DFT-r2SCAN gives GaCr2Ge in P4/nmm an E_f of 0.0 eV atom⁻¹.